DFT results

HSE06 predicts that F(i) in zircon-type hafnium silicate (remark: a lower state may be missing; the host's gap may be too narrow; this method missed its lab check) has a charge-state transition level (2+/+) referenced to the VBM of 0.81 eV, a charge-state transition level (2+/+) under the CBM of 6.41 eV, a charge-state transition level (+/-) referenced to the VBM of 2.19 eV and a charge-state transition level (+/-) under the CBM of 5.02 eV.

r2SCAN with HSE06 band edges predicts that B(O) in o-hafnia (Pca2_1, orthorhombic) (Wyckoff 4a site, coordinated by 3 Hf and 1 O, mean neighbour distance 2.21 Å) (remark: a charge may not be stable; the host's gap may be too narrow) has a charge-state transition level (2+/+) referenced to the VBM of 3.87 eV, a charge-state transition level (2+/+) under the CBM of 2.21 eV, a charge-state transition level (+/0) referenced to the VBM of 3.93 eV and a charge-state transition level (+/0) under the CBM of 2.16 eV.

HSE06 gives Pb(W) in tungstenite (tungsten disulfide) (P6_3/mmc, hexagonal) (remark: spin-orbit coupling matters here, and is left out; a lower state may be missing) a charge-state transition level (0/-) referenced to the VBM of 0.32 eV and a charge-state transition level (0/-) under the CBM of 1.27 eV.

DD-RSH-CAM gives Cr(i) in normal spinel magnesium aluminate (remark: a lower state may be missing; less sure for a partly filled d or f shell; a charge may not be stable; the host's gap may be too wide; this method missed its lab check) a charge-state transition level (+/0) referenced to the VBM of 8.38 eV, a charge-state transition level (+/0) under the CBM of 0.85 eV, a charge-state transition level (0/-) referenced to the VBM of 8.50 eV and a charge-state transition level (0/-) under the CBM of 0.73 eV.

HSE06 predicts that interstitial Ti in zinc-blende AlP (F-43m) (remark: a lower state may be missing; less sure for a partly filled d or f shell; a charge may not be stable; this method missed its lab check) has a charge-state transition level (3+/2+) referenced to the VBM of 0.16 eV and a charge-state transition level (3+/2+) under the CBM of 2.12 eV.

DD-RSH-CAM gives Ni(C) in cubic diamond (carbon) (remark: less sure for a partly filled d or f shell; this method missed its lab check) a charge-state transition level (-/2-) referenced to the VBM of 4.78 eV and a charge-state transition level (-/2-) under the CBM of 0.78 eV.

HSE06 predicts that Sn(Nb) in ζ-niobium(V) oxide (remark: the host's gap is unsure; not checked against measurements) has a charge-state transition level (0/-) referenced to the VBM of 1.02 eV and a charge-state transition level (0/-) under the CBM of 3.15 eV.

DD-RSH-CAM predicts that Zr(B) in zinc-blende boron phosphide (F-43m, cubic) (remark: less sure for a partly filled d or f shell; this method missed its lab check) has a charge-state transition level (+/0) referenced to the VBM of 1.62 eV and a charge-state transition level (+/0) under the CBM of 0.33 eV.

HSE06 gives V(In) in CuAu-I ordered In0.5Ga0.5As (P-4m2, tetragonal) (total spin moment of 2 μB in the -1 charge state and 1 μB in the -2 charge state) a charge-state transition level (-/2-) referenced to the VBM of 0.49 eV and a charge-state transition level (-/2-) under the CBM of 0.14 eV.

DD-r2SCAN gives Y(i) in c-silicon (ground-state configuration in each charge state) (remark: the spin is unsure) a charge-state transition level (2+/+) referenced to the VBM of 0.54 eV, a pressure coefficient of ε(+2/+1) − E_V of -15 meV/GPa and a shift per unit pressure of the (+2/+1) trap depth measured from the conduction band edge, E_C − E_T of -2 meV/GPa.

HSE06 predicts that As(O) in cubic Dy2O3 (dysprosia) (Ia-3, cubic) (remark: the host's gap may be too narrow; not checked against measurements; 4f levels left out) has a charge-state transition level (3+/+) referenced to the VBM of 2.05 eV, a charge-state transition level (3+/+) under the CBM of 3.43 eV, a charge-state transition level (+/-) referenced to the VBM of 3.42 eV and a charge-state transition level (+/-) under the CBM of 2.05 eV.

HISS predicts that interstitial Pt in alpha-quartz SiO2 (P3221) (net spin 0 μB at charge 0 and 1 μB at charge -1) (remark: one charge is never the lowest (negative U); this method missed its lab check) has a charge-state transition level (0/-) referenced to the VBM of 7.28 eV and a charge-state transition level (0/-) under the CBM of 1.70 eV.

r2SCAN gives the Si(Al)-H(i) associate in B3 aluminum arsenide (ground-state configuration in each charge state) (remark: the pair may not be bound; not checked against measurements) a charge-state transition level (2+/0) referenced to the VBM of 0.30 eV, a pressure coefficient of ε(+2/0) − E_V of -29 meV/GPa and a shift per unit pressure of the (+2/0) trap depth measured from the conduction band edge, E_C − E_T of 9 meV/GPa.

r2SCAN with HSE06 band edges predicts that Cu(Be) in bromellite (beryllium oxide) (remark: less sure for a partly filled d or f shell; the host's gap may be too narrow; this method missed its lab check) has a charge-state transition level (+/0) referenced to the VBM of 1.73 eV, a charge-state transition level (+/0) under the CBM of 7.84 eV, a charge-state transition level (0/-) referenced to the VBM of 4.17 eV and a charge-state transition level (0/-) under the CBM of 5.40 eV.

DD-RSH-CAM predicts that Ta(Zr) in ferroelectric orthorhombic zirconium dioxide (remark: spin-orbit coupling matters here, and is left out; less sure for a partly filled d or f shell; this method missed its lab check) has a charge-state transition level (+/0) referenced to the VBM of 5.29 eV, a charge-state transition level (+/0) under the CBM of 1.18 eV, a charge-state transition level (0/-) referenced to the VBM of 5.58 eV and a charge-state transition level (0/-) under the CBM of 0.89 eV.

HSE06 gives W on Al's site in ScAl7N8 (Cm) (an ordered alloy, on the 2a site with 4 N neighbours at a mean 1.91 Å) (remark: spin-orbit coupling matters here, and is left out; less sure for a partly filled d or f shell; the host's gap may be too narrow) a charge-state transition level (0/-) referenced to the VBM of 4.51 eV, a charge-state transition level (0/-) under the CBM of 0.87 eV, a charge-state transition level (-/2-) referenced to the VBM of 4.86 eV and a charge-state transition level (-/2-) under the CBM of 0.52 eV.

HSE06 predicts that La(Hf) in orthorhombic ordered Hf0.5Zr0.5O2 (Cmmm, orthorhombic) (remark: less sure for a partly filled d or f shell; a lower state may be missing; a charge may not be stable; the carriers may be the host's own; the host's gap may be too narrow; not checked against measurements) has a charge-state transition level (+/0) referenced to the VBM of 0.39 eV and a charge-state transition level (+/0) under the CBM of 4.92 eV.

r2SCAN with HSE06 band edges gives interstitial Si in cubic Sc2O3 (Ia-3) (remark: a lower state may be missing; an unsure finite-size correction; the host's gap may be too narrow) a charge-state transition level (4+/2+) referenced to the VBM of 3.52 eV and a charge-state transition level (4+/2+) under the CBM of 2.17 eV.

r2SCAN+rVV10 + spin-orbit coupling predicts that In_Mo in free-standing monolayer 2H-MoSe2 (remark: such values missed their lab check) has a charge-state transition level (+/0) referenced to the VBM of -0.19 eV, a charge-state transition level (+/0) under the CBM of 1.65 eV, an absolute (+1/0) transition level (vacuum level = 0) of -5.67 eV, a charge-state transition level (0/-) referenced to the VBM of 0.92 eV, a charge-state transition level (0/-) under the CBM of 0.54 eV and an absolute (0/-1) transition level (vacuum level = 0) of -4.56 eV.

r2SCAN+rVV10 with HSE06 band edges predicts that As(i) in 3R-molybdenum disulphide (R3m, rhombohedral) (remark: a lower state may be missing) has a charge-state transition level (+/-) referenced to the VBM of 0.65 eV and a charge-state transition level (+/-) under the CBM of 0.78 eV.

HSE06 gives Ti(W) in monoclinic WO3 (tungsten(VI) oxide) (P2_1/c, monoclinic) (remark: less sure for a partly filled d or f shell; the host's gap is unsure; this method missed its lab check) a charge-state transition level (2+/+) referenced to the VBM of 0.94 eV and a charge-state transition level (2+/+) under the CBM of 2.17 eV.

dielectric-dependent range-separated hybrid r2SCAN gives substitutional H on the N site (H_N) in freestanding monolayer h-BN (remark: such values missed their lab check) a charge-state transition level (2+/+) referenced to the VBM of 0.66 eV, an absolute (+2/+1) transition level (vacuum level = 0) of -7.19 eV, a charge-state transition level (+/0) referenced to the VBM of 1.48 eV, an absolute (+1/0) transition level (vacuum level = 0) of -6.36 eV, a charge-state transition level (0/-) referenced to the VBM of 6.75 eV and an absolute (0/-1) transition level (vacuum level = 0) of -1.09 eV.

DD-RSH-CAM gives Gd(Si) in sinoite (disilicon dinitride oxide) (remark: the host's gap may be too wide; this method missed its lab check; 4f levels left out) a charge-state transition level (3+/0) referenced to the VBM of 1.62 eV, a charge-state transition level (3+/0) under the CBM of 6.48 eV, a charge-state transition level (0/-) referenced to the VBM of 2.18 eV and a charge-state transition level (0/-) under the CBM of 5.93 eV.

dielectric-dependent range-separated hybrid r2SCAN gives O2 on P's site in free-standing monolayer phosphorene (remark: such values missed their lab check) a charge-state transition level (+/0) referenced to the VBM of 0.19 eV, a charge-state transition level (+/0) under the CBM of 1.96 eV, an absolute (+1/0) transition level (vacuum level = 0) of -5.56 eV, a charge-state transition level (0/-) referenced to the VBM of 1.56 eV, a charge-state transition level (0/-) under the CBM of 0.59 eV and an absolute (0/-1) transition level (vacuum level = 0) of -4.20 eV.

dielectric-dependent range-separated hybrid r2SCAN gives interstitial tungsten within the layer of free-standing single-layer 2H-WSe2 (remark: the same atoms are lower as another defect; such values missed their lab check) a charge-state transition level (+/0) referenced to the VBM of 0.80 eV, a charge-state transition level (+/0) under the CBM of 1.77 eV, an absolute (+1/0) transition level (vacuum level = 0) of -4.96 eV, a charge-state transition level (0/-) referenced to the VBM of 2.14 eV, a charge-state transition level (0/-) under the CBM of 0.44 eV and an absolute (0/-1) transition level (vacuum level = 0) of -3.63 eV.

PBEsol on r2SCAN geometries gives an interstitial Mo in 42% H a-SiC:H (averaged over the lowest-energy site in each cell) (remark: not checked against measurements; the glass is a bond-switching model) a charge-state transition level (+/0) referenced to the VBM of 0.47 eV.

r2SCAN+rVV10 gives Sb_Ga in free-standing monolayer GaSe (remark: such values missed their lab check) a charge-state transition level (0/-) referenced to the VBM of 2.06 eV, a charge-state transition level (0/-) under the CBM of 0.53 eV, an absolute (0/-1) transition level (vacuum level = 0) of -4.03 eV, a charge-state transition level (-/2-) referenced to the VBM of 2.83 eV, a charge-state transition level (-/2-) under the CBM of -0.24 eV and an absolute (-1/-2) transition level (vacuum level = 0) of -3.25 eV.

HSE06 gives the Li(Ga)-N(O) associate in β-gallium(III) oxide (ground-state configuration in each charge state) (remark: its two charges lie on unlike sites or axes; not checked against measurements) a charge-state transition level (2+/+) referenced to the VBM of 2.04 eV, a pressure coefficient of ε(+2/+1) − E_V of 12 meV/GPa and a shift per unit pressure of the (+2/+1) trap depth measured from the conduction band edge, E_C − E_T of 34 meV/GPa.

DD-r2SCAN gives Ta(Si) in beta-silicon nitride (total spin moment of 0 μB in the +1 charge state and 1 μB in the 0 charge state) a charge-state transition level (+/0) referenced to the VBM of 3.56 eV and a charge-state transition level (+/0) under the CBM of 3.39 eV.

HSE06 predicts that N(i) in tetragonal germania (remark: a lower state may be missing; the host's gap may be too narrow; this method missed its lab check) has a charge-state transition level (+/0) referenced to the VBM of 1.71 eV, a charge-state transition level (+/0) under the CBM of 2.09 eV, a charge-state transition level (0/-) referenced to the VBM of 3.03 eV and a charge-state transition level (0/-) under the CBM of 0.77 eV.

r2SCAN+rVV10 + spin-orbit coupling predicts that free-standing puckered GeSe ML with Ge at one Se site (remark: an unsure charge correction; such values missed their lab check) has a charge-state transition level (-/2-) referenced to the VBM of 1.80 eV, a charge-state transition level (-/2-) under the CBM of -0.23 eV and an absolute (-1/-2) transition level (vacuum level = 0) of -3.17 eV.

r2SCAN gives N on O's site in amorphous InGaZnO4 (at an O site originally bonded to Ga at 1.86 Å, Zn at 1.97 Å, In at 2.21 Å) (remark: a learned potential made the glass; not checked against measurements, and a related check on crystals missed; one site in one model) a charge-state transition level (+/-) referenced to the VBM of 1.00 eV.